RPBE ΔSCF on r2SCAN+rVV10 geometries predicts that a C atom (bonded to 3 H and N; one of 4 alike) of intact adsorbed Hf(NEtMe)4 on Mo(110)-(2×1) with 0.5 ML of O in threefold hollow sites (adsorption density 0.55 nm⁻²) (remark: its lab check passed, but had no case like this; at best metastable, as a reacted form is lower) has a binding energy of the C 1s photoemission line (zero at the Fermi level, calibrated using one measured line) of 284.97 eV.
RPBE//rev-vdW-DF2 gives the reaction RuO(cymene)* → RuO* + cymene* on Ru(10-15) (cymene: p-cymene) (remark: a bond is so stretched that an adsorbate may be little more than its pieces) a reaction barrier measured from the adsorbed reactant of 0.01 eV.
r2SCAN+rVV10 gives the reaction Cl* + H* → HCl(g) (recombinative desorption) at two top atoms that face each other across a trough (In-Cl and As-H) on otherwise uncovered (110) surface of InAs (1.57 nm² surface cell) a ΔZPE‡ of -0.07 eV and a zero-point vibrational contribution to the energy of reaction to the separated products of -0.04 eV.
HSE06 on r2SCAN geometries predicts that an O atom (bonded to 3 Ga; 3.13 Å from the defect) at an O vacancy (charge 0; the missing O was bonded to 1 In, 1 Ga and 1 Zn; nearest metals In at 1.3 Å, Ga at 1.7 Å, Zn at 3.2 Å, In at 3.4 Å and Zn at 3.5 Å) in amorphous In-Ga-Zn oxide (In:Ga:Zn = 1:2:1) (remark: such values missed their lab check; a learned potential made the glass; includes a lasting rearrangement of the glass) has an oxygen-17 quadrupolar coupling C_Q of 5.65 MHz.
r2SCAN+rVV10 predicts that a free-standing (001) film of 6 cation layers cut from polar orthorhombic (Pca21) HfO2 (polar axis c, 1×2 cell, with 2 × (OH⁻ added on the positive face and H⁺ added on the negative face), doped with 1 Y for Hf and 1 interstitial H per 52 Å² cell, dopants in the middle layers) (remark: not checked against measurements; includes a rearrangement of a face; sensitive to the arrangement of H; its sign can depend on which middle layer the dopants took) has a vacuum-level step change ΔΔE_vac (doped minus undoped, positive minus negative side of the polarisation) of -1.52 eV.
r²SCAN predicts that an O atom (bonded to 2 In and 2 Zn at 2.03 to 2.22 Å) in amorphous In-Zn-O with In:Zn = 2:1 (defect-free, melt-quenched sample 8) (remark: such values missed their lab check; a learned potential made the glass) has an oxygen-17 quadrupolar coupling C_Q of -1.97 MHz and an EFG asymmetry parameter η of 0.83.
r²SCAN gives an O atom (bonded to 1 Ga and 2 Zn; to 1 Ga and 3 Zn without the defect; 1.96 Å from the defect) at interstitial H (charge +1; as a hydroxyl; nearest metals Ga at 2.4 Å, Ga at 2.5 Å, Ga at 2.6 Å, Zn at 2.9 Å and Zn at 3.1 Å) in amorphous Ga-Zn-O with Ga:Zn = 1:1 (remark: such values missed their lab check; a learned potential made the glass; includes a lasting rearrangement of the glass) an oxygen-17 quadrupolar coupling C_Q of -4.42 MHz and an EFG asymmetry parameter η of 0.85.
LC-ωPBE predicts that an N dangling bond (backed by two Si) near the interface of Si3N4 on the polar faces of Al0.25Ga0.75N (2.7 Å into the amorphous Si3N4 from interface 1, the metal face, (0001), of Al0.25Ga0.75N against Si3N4, total charge 0, reaction: N• + H2 → N-H + H) (remark: one path at one site in one model; the dangling bond's spin starts on another atom; not checked against measurements) has an E(separated products) − E(separated reactants) of -0.43 eV.